Computed values

compound; system; theory; remark; result
a-Si3N4 slab terminated by NH2 (4.3 nm⁻²) and NH (4.3 nm⁻²); "reaction N-H* + MoO2Cl2 → N-MoO2Cl* + HCl at a full inhibitor layer of pivalic acid (bound by tBuCOOH + NH2* → C5H9O2* + NH3; 3.4 per nm²), 1.16 nm² periodic slab, gas held at 10 Pa"; transition-state theory on HSE06-D3(BJ)//r2SCAN+rVV10; "not checked against measurements; from a constrained structure, not a true saddle; its edge-sharing tetrahedra may be unusually reactive; one patch of a glass that a learned potential made; the final products' energy is unknown; the slab has a lower form; with estimated vibrations"; "log10(r_net / s⁻¹) per site at 250 °C, competing reactions neglected -30.0; log10(r_net / s⁻¹) per site at 400 °C, competing reactions neglected -23.3; log10(r_net / s⁻¹) per site at 550 °C, competing reactions neglected -19.1"
bare (100) face of TiN; reaction phenol → OPh* + H* (by O-H scission, with the H going to the surface's N), 1.16 nm² periodic slab, gas held at 10 Pa; transition-state theory on optB88-vdW//r2SCAN+rVV10; "r2SCAN+rVV10 missed its lab check on sticking probabilities; the product can fall back, so it assumes a further step that takes 1 s"; "log10(r_net / s⁻¹) per site at 150 °C, competing reactions neglected 1.4; log10(r_net / s⁻¹) per site at 250 °C, competing reactions neglected -1.4; log10(r_net / s⁻¹) per site at 350 °C, competing reactions neglected -3.4; log10(r_net / s⁻¹) per site at 450 °C, competing reactions neglected -4.8"
amorphous HfO2 with 6.7 F per nm²; reaction F* + SiMe3(NMe2) → NMe2* + SiMe3F (SiMe3(NMe2) = (dimethylamino)trimethylsilane), 1.19 nm² cell, gas at 10 Pa; transition-state theory on r2SCAN+rVV10; "this method missed its lab check on sticking probabilities; one patch of a glass that a learned potential made; the slab has a lower form"; "log10(r_net / s⁻¹) per site at 150 °C, competing reactions neglected -5.9; log10(r_net / s⁻¹) per site at 250 °C, competing reactions neglected -3.8; log10(r_net / s⁻¹) per site at 350 °C, competing reactions neglected -3.5; log10(r_net / s⁻¹) per site at 450 °C, competing reactions neglected -3.3"
bare Ru(0001); "reaction [C2H5O]* + Hf(NEtMe)4 → NEtMe* + [C2H5O]Hf(NEtMe)3 (Hf(NEtMe)4 = tetrakis(ethylmethylamido)hafnium) at a full inhibitor layer of ethanol (bound by EtOH → C2H5O* + ½ H2; 5.7 per nm²), 1.57 nm² cell, gas at 10 Pa"; transition-state theory on r2SCAN+rVV10; "not checked against measurements; an unconfirmed saddle; the separated products may be too high; with estimated vibrations"; "log10(r_net / s⁻¹) per site at 150 °C, competing reactions neglected -23.4; log10(r_net / s⁻¹) per site at 250 °C, competing reactions neglected -20.2; log10(r_net / s⁻¹) per site at 350 °C, competing reactions neglected -18.1"
amorphous SiO2 with 4.1 OH per nm²; "reaction O-[C4H12NSi]* + HfCp2Cl2 → O-Hf(C5H5)2Cl* + [C4H12NSi]Cl (HfCp2Cl2 = dichlorobis(cyclopentadienyl)hafnium) at a full inhibitor layer of bis(dimethylamino)dimethylsilane (bound by SiMe2(NMe2)2 + H* → SiC4H12N* + C2H7N; 2.1 per nm²), less one molecule per cell,, 1.45 nm² cell, gas at 10 Pa"; transition-state theory on ωB97M-V//r2SCAN+rVV10; "not checked against measurements; a spectator ligand has slipped on or left its metal; one patch of a glass that a learned potential made; the reference layer relaxed to a lower form; the slab has a lower form; with estimated vibrations"; "log10(r_net / s⁻¹) per site at 150 °C, competing reactions neglected -27.1; log10(r_net / s⁻¹) per site at 250 °C, competing reactions neglected -22.4; log10(r_net / s⁻¹) per site at 350 °C, competing reactions neglected -19.1"
bare W(110); "reaction Mo(cht)(CO)3 → Mo(cht)(CO)2* + CO* (Mo(cht)(CO)3 = tricarbonyl(cycloheptatriene)molybdenum) at a full inhibitor layer of 3-hexyne (bound by hexyne → C6H9* + ½ H2; 3.4 per nm²), less one molecule per cell,, 1.48 nm² cell, gas at 10 Pa"; transition-state theory on optB88-vdW//r2SCAN+rVV10; "not checked against measurements; a spectator ligand has slipped on or left its metal; from a constrained structure, not a true saddle; the rate leaves out the wait in a deeper state, so may be far too fast; the top may be a constrained point on the way into the layer; with estimated vibrations"; "log10(r_net / s⁻¹) per site at 150 °C, competing reactions neglected 0.0; log10(r_net / s⁻¹) per site at 250 °C, competing reactions neglected -0.9; log10(r_net / s⁻¹) per site at 350 °C, competing reactions neglected -1.5"
amorphous Al2O3 with 7.2 OH per nm²; "reaction Mo(C6H6)2 → Mo(C6H6)* + C6H6 at a full inhibitor layer of acetic acid (bound by AcOH + OH* → C2H3O2* + H2O; 5.4 per nm²), 1.11 nm² cell, gas at 10 Pa"; transition-state theory on rev-vdW-DF2//r2SCAN+rVV10; "not checked against measurements; a structure isn't fully relaxed; from a constrained structure, not a true saddle; one patch of a glass that a learned potential made; the reference layer relaxed to a lower form; the separated products may be too high; the slab has a lower form; the true top may be higher; with estimated vibrations"; "log10(r_net / s⁻¹) per site at 150 °C, competing reactions neglected -40.6; log10(r_net / s⁻¹) per site at 250 °C, competing reactions neglected -32.6; log10(r_net / s⁻¹) per site at 350 °C, competing reactions neglected -27.2"
bare copper(111); reaction SiPh(OMe)3 → SiPh(OMe)2* + OMe* (SiPh(OMe)3 = trimethoxy(phenyl)silane), 1.48 nm² periodic slab, gas held at 10 Pa; transition-state theory on r2SCAN+rVV10; "this method missed its lab check on sticking probabilities; the product can fall back, so it assumes a further step that takes 1 s"; "log10(r_net / s⁻¹) per site at 150 °C, competing reactions neglected -8.8; log10(r_net / s⁻¹) per site at 250 °C, competing reactions neglected -8.0; log10(r_net / s⁻¹) per site at 350 °C, competing reactions neglected -9.1; log10(r_net / s⁻¹) per site at 450 °C, competing reactions neglected -9.9"
amorphous WO3 with 4.1 OH per nm² (a model of tungsten's native oxide); reaction O-H* + HfCp2Me2 → O-Hf(C5H5)2Me* + CH4 (HfCp2Me2 = bis(cyclopentadienyl)dimethylhafnium), 1.46 nm² cell, gas at 10 Pa; transition-state theory on HSE06-D3(BJ)//r2SCAN+rVV10; "r2SCAN+rVV10 missed its lab check on sticking probabilities; a lower path may exist; one patch of a glass that a learned potential made"; "log10(r_net / s⁻¹) per site at 150 °C, competing reactions neglected 4.1; log10(r_net / s⁻¹) per site at 250 °C, competing reactions neglected 4.1; log10(r_net / s⁻¹) per site at 350 °C, competing reactions neglected 4.0; log10(r_net / s⁻¹) per site at 450 °C, competing reactions neglected 3.9"
amorphous Ta2O5 with 4.7×10¹⁴ OH/cm²; "reaction O-H* + Ru(EtCp)2 → O-Ru(EtCp)* + EtCpH (Ru(EtCp)2 = bis(ethylcyclopentadienyl)ruthenium) at a full inhibitor layer of bis(dimethylamino)dimethylsilane (bound by SiMe2(NMe2)2 + H* → SiC4H12N* + C2H7N; 3.1 per nm²), 1.27 nm² periodic slab, gas held at 10 Pa"; transition-state theory on HSE06-D3(BJ)//r2SCAN+rVV10; "not checked against measurements; from a constrained structure, not a true saddle; one patch of a glass that a learned potential made; the final products' energy is unknown; the slab has a lower form; with estimated vibrations"; "log10(r_net / s⁻¹) per site at 150 °C, competing reactions neglected -74.7; log10(r_net / s⁻¹) per site at 250 °C, competing reactions neglected -60.9; log10(r_net / s⁻¹) per site at 350 °C, competing reactions neglected -51.5"